First-principles data

Formula & Symmetry & System & Method & Remark & Result & measured \\
\hline
C2YZn3 & P6/mmm & - & r2SCAN+rVV10 & - & ΔHf 0.6 eV atom⁻¹ & - \\
O6SnSr2Ti & I4/m & uniaxially strained by -1.6% along [001] & rigid-ion Morse (force field) & doubtful & cell volume per atom 13 Å³/atom & - \\
AlIn2GaN4 & Cm & +2.25% shear strain between [010] and [100] & TPSS & - & effective mass of electrons 0.09 m_0 & - \\
ordered Al0.25In0.75P & P-43m & - & PBE+D3 & - & cell volume per atom 25 Å³/atom & - \\
Ag3Ni3Sn2 & Pm & - & SCAN & - & calculated band gap Eg 0.0 eV & - \\
Al2CuRh & Fm-3m & - & GGA-PBE & - & mean density of states in a window of roughly ±0.2 eV centred on EF 0.361 states/eV per atom; ⟨vF⟩ 8.395 10⁵ m/s; Drude ħω_p (rms average over x, y and z) 7.167 eV; orientationally averaged ρλ figure of merit 8.358 10⁻¹⁶ Ω m² & - \\
21R-silicon carbide & R3m & (10-10) plane strained biaxially by +1.6%, remaining dimensions unchanged & GFN1-xTB (tight binding) & - & directionally averaged hole effective mass (harmonic mean) 0.992 m_0 & unstrained SiC (4H, P63mc): hole mass 1 m_e (300 K) \\
BaCaNb2O6 & Fm-3m & in the BaSrNb2O6 lattice & r²SCAN & - & polycrystalline Poisson's ratio ν (Hill average) 0.295; longitudinal wave velocity of the polycrystalline aggregate 7.158 km/s; polycrystalline transverse sound velocity 3.857 km/s; ΘD (elastic) 538.5 K & - \\
FeNi4Ru3 & R-3m & at a pressure of 5 GPa & GGA-PBEsol & - & net magnetic moment μ 0.5 μ_B/atom & - \\
layered alpha-lithium aluminate & - & uniaxially strained by +0.5% along [0001] & GW (G0W0 from PBE) & - & calculated band gap Eg 9.3 eV & - \\
AgGaSeTe & Cm & - & GGA-PBEsol & - & mean density of states in a window of roughly ±0.2 eV centred on EF 0.414 states/eV per atom; ⟨vF⟩ 6.842 10⁵ m/s & - \\
Bi2GeTe4 & - & 2D sheet, uniaxial ΔL/L0 = -1.6% along the in-plane direction orthogonal to a shortest lattice vector & GGA-PBE & - & mean nearest-neighbor separation 3.032 Å; distance between the outermost atomic planes 11.12 Å; shortest center-to-vertex distance in the Ge coordination polyhedron 3.005 Å; d_max from Ge to its first coordination shell 3.019 Å; in-plane transverse strain 0.378 % & - \\